Computed values

Calculations on wurtzite AlN with La on 16.7% of the cation sites ((0001) film at -2% biaxial strain, one quasi-random Al40La8N48 cell) with r²SCAN+rVV10 (remark: the same calculation in HSE06 missed its lab check) yield a calculated band gap (counting any defect levels) of 2.82 eV.
With scalar-relativistic r²SCAN, we obtain for the isolated neutral Kr–Sn diatomic system (for the lowest-energy unrestricted determinant found) an expectation value of S² (1.3 Å apart) of 2.01, an expectation value of S² (1.4 Å apart) of 2.01, an expectation value of S² (1.5 Å apart) of 2.01, an expectation value of S² (1.6 Å apart) of 2.01, an expectation value of S² (1.8 Å apart) of 2.01 and an expectation value of S² (2 Å apart) of 2.01.
Calculations on BaZrO3 crystallized in a perovskite lattice ((001) film at +1% biaxial strain, space group Fmmm) with r²SCAN+rVV10 (remark: not checked against measurements; its symmetry isn't settled) yield a mean bond length of Ba of 2.974 Å, a shortest bond of Ba of 2.909 Å, an effective coordination number of Ba of 11.9, a largest displacement of Ba from its ideal site of 0.00 Å, a mean bond length of Zr of 2.108 Å and a shortest bond of Zr of 2.088 Å.
Calculations on a Si_P center in zinc-blende AlP with HSE (remark: not checked against measurements) yield an emission width at 300 K (electron capture at charge 0) of 0.38 eV.
Calculations on nitrogen substituting for oxygen in amorphous indium gallium zinc oxide (In:Ga:Zn = 1:1:2) (fourfold O site in the pristine host with Ga at 1.88 Å and Zn at 2.02, 2.07 and 2.08 Å, E_F = E_C, ½N2 and ½O2 as references) with HISS (remark: a learned potential made the glass; not checked against measurements, and a related check on crystals missed; a single hole may be bound too weakly; one site in one model; may include the glass's own relaxation) yield a formation energy (charge 0) of 4.79 eV.
Calculations on the tetragonal (P42/nmc) phase of Hf0.5Zr0.5O2 doped with Nd on 18.8% of cation sites, with 4.69% of the O sites vacant for charge compensation (zero pressure, one Hf13Zr13Nd6O61 SQS) with LDA (remark: the same calculation in r2SCAN+rVV10 missed its lab check; the tetragonal cell is distorted, and is tetragonal only on average; the cell is held, and may deform if free; nearer to cubic than to tetragonal) yield a mean static permittivity (at fixed strain) of 27.0, a lowest principal static permittivity (at fixed strain) of 24.8, a middle principal static permittivity (at fixed strain) of 27.2 and a highest principal static permittivity (at fixed strain) of 29.0.
With r²SCAN ΔSCF on r²SCAN+rVV10 geometries, we obtain for a C atom (bonded to H, C and N; 4.3 Å above the adsorbate-free surface's top heavy atom) of intact adsorbed imidazole on bare Cu(111) (coverage 1.14 per nm²) (remark: not checked against measurements; the hole is probably overscreened in this small cell; a charge-transfer final state, so the main line may lie higher) a core-level C 1s binding-energy shift (relative to C bonded to H, C and N in gaseous imidazole, 1.37 and 1.37 Å from its heavy neighbours, after adding the adsorbate-free surface's work function) of -0.15 eV and a final-state (screening) part of the C 1s shift (relative to C bonded to H, C and N in gaseous imidazole, 1.37 and 1.37 Å from its heavy neighbours, after adding the adsorbate-free surface's work function) of -2.22 eV.
With r²SCAN, we obtain for the (100) facet of cubic NbC (No. 225) (Nb site 2.33 Å under the highest surface atom, optimized 1×1 slab, 15.7 Å thick, cut between layers with spacing d = 2.24 Å, Nb + C termination at both top and bottom) an outward displacement from the bulk site of -0.08 Å, a lateral displacement from the bulk site of 0.00 Å, a Bader charge of 1.74 e and a shortest Nb-C distance of 2.193 Å.
Calculations on an O vacancy with added 2 F near the interface of amorphous HfO2 on amorphous InGaZnO4 (0.0 Å into the amorphous HfO2 from interface 1) with HISS (remark: one site in one model; includes a wider rearrangement of the stack; a lower structure may be missing; not checked against measurements) yield a passivation reaction energy (negative if exothermic) exchanging atoms with F2 molecules (Fermi level at mid-gap of amorphous InGaZnO4) of -4.56 eV and a passivation reaction energy (negative if exothermic) from 2 HF, releasing H2 (Fermi level at mid-gap of amorphous InGaZnO4) of 1.52 eV.
Calculations on an isolated pair of neutral He and Cs atoms (lowest electronic state found, the interaction energy over the bare nuclei's repulsion) with scalar-relativistic r²SCAN (remark: not checked against measurements) yield a screening function (0.35 Å apart) of 0.148, a screening function (0.4 Å apart) of 0.123, a screening function (0.45 Å apart) of 0.104, a screening function (0.5 Å apart) of 0.0889, a screening function (0.6 Å apart) of 0.0656 and a screening function (0.7 Å apart) of 0.0483.
Calculations on the surface reaction HCN(a) → CH(a) + N(a) on Ru(0001) at a pre-existing CH coverage of 9.8 nm⁻² (slab area 1.02 × 10⁻¹⁴ cm² per cell) with rev-vdW-DF2 (remark: this method missed its lab check on clean surfaces' barriers; any barrier to entering the layer is left out) yield an energy of the transition state relative to the gas-phase reactant of -0.61 eV.
Calculations on the gas-phase dissociative ionization e⁻ + AlH(NH2)2 → AlH(NH2)⁺ + NH2 + 2 e⁻ with r²SCAN-D4//ωB97X-D3(BJ) (remark: not checked against measurements) yield a thermochemical threshold energy at 0 K of 11.35 eV.